BaGd2CoO5 [Immm] was studied in r2SCAN+U, where its maximum on-site magnetic moment equals 6.85 Bohr magnetons, its μ_0M_s equals 0.00 T and its E(lowest non-FM order) − E(FM) equals -21 meV per magnetic atom.

monoclinic Li2O3Si [Cc, monoclinic] was studied in r2SCAN0, where its computed band gap E_g equals 8.45 eV.

Within r2SCAN, tetragonal LaRuP (lanthanum ruthenium phosphide) [P4/nmm, tetragonal] is found to have a shear modulus G of 40 GPa and a tensile modulus of 95 GPa.

cubic Zn2CrO4 (zinc chromium oxide) [Fd-3m, cubic] (bands: r2scan) was studied in r2SCAN, where its W (frontier d-orbital bandwidth) equals 0.75 eV, its largest transfer integral within the frontier d-band manifold equals 0.070 eV and its energy spread of the frontier d-orbital levels equals 0.00 eV.